Calculated properties

Task: estimate the DFT-r2SCAN result for tetragonal KTi2Ta4Bi2 (I4/mmm, No. 139).
Answer: magnetization M 0.0 μB per atom

Task: estimate the DFT-r2SCAN result for a (105)-oriented tetragonal Ni6RuZn surface (I4_1/amd, No. 141).
Answer: surface formation energy 2.2 J m-2

Task: estimate the r2SCAN+U result for monoclinic V2MoO8 (P2_1/m, No. 11).
Answer: magnetization M 0.0 μB per atom

Q: What does DFT-r2SCAN give for triclinic K2LiTi4Si8O24 (P-1, No. 2)?
A: The modulus of rigidity (G) is 32 GPa and the tensile modulus is 85 GPa.

Q: What does DFT-r2SCAN give for the (0001) surface of LiSrBiMoO6 (R3)?
A: The surface formation energy is 0.5 J m-2.

Q: What does r2SCAN+U give for monoclinic Ho5Mn2O12 (C2/m, No. 12)?
A: The modulus of rigidity (G) is 80 GPa and the tensile modulus is 208 GPa.

Q: What does DFT-r2SCAN give for a (010)-oriented orthorhombic LiZrNbN3 surface (Cmcm, No. 63) (slab: large)?
A: The r2SCAN-calculated hydrogen adsorption energy ΔE_H is 0.20 eV.

Task: estimate the G0W0@r2SCAN (with r2SCAN's spin-orbit coupling added) result for monoclinic LiAlGeSiN4 (Pc, No. 7).
Answer: calculated direct bandgap Eg,dir (G0W0 with SOC) 5.90 eV and calculated G0W0+SOC direct–fundamental gap difference 0.28 eV

Task: estimate the r2SCAN+rVV10 result for a (210)-oriented tetragonal SiAs2Te4 surface (P4_2/m, No. 84).
Answer: surface formation energy 0.1 J m-2

Q: What does DFT-r2SCAN give for cubic NaZr3N3H (Pm-3m, No. 221)?
A: The V/N is 12 Å^3/atom.

Q: What does r2SCAN+rVV10 give for monoclinic Bi3Sb2Br2F13 (Cc, No. 9)?
A: The V/N is 16 Å^3/atom.

Q: What does DFT-HSE06 give for orthorhombic RbSr3Cu11AuO16 (Imm2, No. 44)?
A: The ΔEf is -1.1 eV/atom.

Q: What does DFT-r2SCAN give for rhombohedral calcium orthotellurate (Ca3TeO6) (R3, No. 146)?
A: The electron self-trapping energy is 0.95 eV, the depth of the electron polaron state below the conduction band minimum is 2.67 eV and the small electron polaron binding energy on a metal or metalloid site is 0.95 eV.

Task: estimate the DFT-r2SCAN result for triclinic In8Ge6O21(BO3)(PO4) (P1, No. 1).
Answer: V/N 13 Å^3/atom

Task: estimate the DFT-r2SCAN result for monoclinic Ca2Ti3Ge4 (P2_1/c, No. 14).
Answer: incompressibility 89 GPa

Q: What does vdW-DF-cx give for tetragonal Hf2Bi2N (I4/mmm, No. 139)?
A: The magnetization M is 0.0 μB per atom.

Q: What does DFT-HSE06 give for monoclinic Nd3CuO6 (C2/m, No. 12) (remark: 4f levels left out)?
A: The calculated band gap is 2.4 eV.

Q: What does DFT-r2SCAN give for rhombohedral CaCu3Pt3O8 (R3, No. 146)?
A: The density is 9.07 g/cm³, the energy above the lowest-energy combination of other phases is 72 meV atom⁻¹, the atomization energy per atom is 4.56 eV/atom and the N(EF) is 0.31 per eV per atom.

Q: What does DFT-r2SCAN give for monoclinic Er4Mg7Ge6 (C2/m, No. 12)?
A: The density is 5.85 g/cm³, the energy above the lowest-energy combination of other phases is 47 meV atom⁻¹ and the N(EF) is 0.39 per eV per atom.

Task: estimate the DFT-r2SCAN result for monoclinic Ti2CoSi2 (C2/m, No. 12).
Answer: site magnetic moment (max.) 0.70 μ_B, saturation magnetic polarisation Js 0.00 T, Fermi-level spin polarization magnitude 0.00 % and lowest energy among non-FM spin configurations, referenced to FM -14 meV per magnetic atom

Task: estimate the DFT-r2SCAN result for hexagonal Zr3CN2 (P6_3/mmc, No. 194).
Answer: magnetization M 0.0 μB per atom

Task: estimate the DFT-r2SCAN result for NiAl3 (C2/m).
Answer: ΔEf -0.4 eV/atom
When NiAl3 (ε, Pnma) is measured, the formation enthalpy is -152 kJ/mol (298 K).

Task: estimate the DFT-r2SCAN result for orthorhombic Tb2Ni2Zn (Immm, No. 71).
Answer: density 9.16 g/cm³, energy above the lowest-energy combination of other phases -14 meV atom⁻¹ and N(EF) 0.57 per eV per atom

Q: What does DFT-r2SCAN give for a (21-31)-oriented rhombohedral RbIn3Ta3WO12 surface (R-3m, No. 166) (remark: perhaps lowered by a distortion)?
A: The surface formation energy is 0.8 J m-2.